Simulation summary

tetragonal Nb4N3 (space group I4/mmm), substitutional Ni on the Nb site (Ni_{Nb}), the lowest of the inequivalent sites by RPBE on r2SCAN geometries (remark: not checked against measurements) -> solution energy (against bulk Ni and bulk Nb) 2.36 eV
the gas-phase ligand exchange Zr(N(CH3)2)4 + Zn(C2H5)2 → Zr(N(CH3)2)3(C2H5) + Zn(N(CH3)2)(C2H5) by collision-limit rate theory on ωB97M-V//ωB97X-D3(BJ) (remark: not checked against measurements; no saddle was found, and the real rate may be far lower) -> log10 of an upper bound on the reaction probability per collision (100 °C, high-pressure limit) -9.2, log10 of an upper bound on the reaction probability per collision (200 °C, high-pressure limit) -7.1, log10 of an upper bound on the reaction probability per collision (300 °C, high-pressure limit) -5.7, log10 of an upper bound on the reaction probability per collision (400 °C, high-pressure limit) -4.7
Cr adatom on Rh(111) by transition-state theory on r2SCAN+rVV10 with PBEsol's prefactor (remark: this method missed its lab check on barriers; functionals disagree on its spin; the slab's magnetism may be an artefact) -> rate per path of hopping in the easiest direction (25 °C) 4.7e+10 s⁻¹, rate per path of hopping in the easiest direction (100 °C) 1.1e+11 s⁻¹
tin-doped α-Ga2O3, R-3c, with Sn substituting for 1.56% of the Ga atoms (6.5×10²⁰ /cm³), periodic array of neutral dopants, at the undoped r2SCAN lattice, no spin-orbit coupling by r2SCAN (remark: the same calculation in HSE06 missed its lab check) -> calculated change in the band gap on doping (between the host-like band edges) -0.042 eV
gas-phase conversion of GeCl4 to GeCl3SCH3 via protonolysis by CH3SH with release of HCl by transition-state theory with Eckart tunneling on ωB97M-V//ωB97X-D3(BJ) (remark: this method missed its lab check on rates) -> log10 of the reaction probability per collision (100 °C, high-pressure limit) -18.8, log10 of the reaction probability per collision (200 °C, high-pressure limit) -15.8, log10 of the reaction probability per collision (300 °C, high-pressure limit) -13.9, log10 of the reaction probability per collision (400 °C, high-pressure limit) -12.5
interstitial H near the interface of amorphous HfO2 on amorphous Al2O3, 5.8 Å into the amorphous HfO2 from interface 1, bonded to 1 O at charge +1, bonded to 3 Hf at charge -1 by r2SCAN (remark: one site in one model; shallow levels aren't counted; its depth differs with its charge) -> stable charge with the Fermi level at the VBM of amorphous HfO2 1 e, stable charge with the Fermi level at the CBM of amorphous HfO2 -1 e
4H-SiC, substitutional Nb on the Si site (Nb_{Si}), 4H polytype, quasi-cubic (k) Si site, neutral, 1 unpaired electron, averaged over directions by HSE06 (partly with r2SCAN force constants) + T-matrix and Boltzmann transport (remark: the same calculation in r2SCAN missed its lab check; leaves out scattering by the defect's spin or reorientation; rough, as its electronic state depends on the k-points; the force constants are rough) -> threshold defect concentration (lowering the lattice thermal conductivity at 300 K by 10%) 1.1e+18 cm⁻³, threshold defect concentration (lowering the lattice thermal conductivity at 300 K by 50%) 2.3e+19 cm⁻³
ordered Hf0.5Zr0.5O2 (space group Pc), Ga-Si pair (Ga_{Hf}–Si_{Hf}), polar orthorhombic phase, Hf and Zr in alternate (001) planes, charge -1, C1 symmetry, atom: the defect's Si, with 4 O as neighbours by r2SCAN -> single-atom (Einstein) wavenumber (stiffest axis, with all other atoms held) 649 cm-1, single-atom (Einstein) wavenumber (middle axis, with all other atoms held) 624 cm-1, single-atom (Einstein) wavenumber (softest axis, with all other atoms held) 542 cm-1
gas-phase dissociative electron attachment e⁻ + CoCp(CO)(NMe3) → CoCp(CO)⁻ + NMe3 by r2SCAN-D4//ωB97X-D3(BJ) (remark: not checked against measurements; a ground state's spin is unsure) -> thermochemical threshold energy at 0 K -0.42 eV
monoclinic ZrO2 (space group P2_1/c), Hf-Y pair (Hf_{Zr}–Y_{Zr}), charge +1, spin 1, about C1 symmetry, nucleus: O with 3 Zr at 2.09 to 2.40 Å and 1 O at 2.26 Å, 2.68 Å from the atom with the most spin by r2SCAN on HSE06 geometries -> quadrupole coupling eQVzz/h of ¹⁷O -6.51 MHz, net spin on the atom (in its Voronoi cell) 0.516 electrons
bixbyite In2O3 (space group Ia-3), N-N pair (N_{O}–N_{O}), charge +2, C2 symmetry by HSE06 at r2SCAN's lattice -> bond length N-N (at the defect) 1.281 Å
zincite (ZnO), substitutional N on the O site (N_{O}), neutral, 1 unpaired electron, 1e20 defects/cm³ by PBEsol (partly with r2SCAN force constants) + T-matrix and Boltzmann transport (remark: the same calculation in r2SCAN missed its lab check; leaves out scattering by the defect's spin or reorientation; the change in the bonds probably reaches beyond the atoms calculated; sensitive to a small gap between the defect's levels) -> mean phonon-defect scattering rate from the force-constant change alone (1.5 THz) 1.2 ns⁻¹, mean phonon-defect scattering rate from the force-constant change alone (2 THz) 3.9 ns⁻¹, mean phonon-defect scattering rate from the force-constant change alone (3 THz) 18 ns⁻¹, mean phonon-defect scattering rate from the force-constant change alone (4 THz) 15 ns⁻¹